Ag3Bi4S8 in C2/m; DFT (r2SCAN); DOS at the Fermi level: 0.30 per eV per atom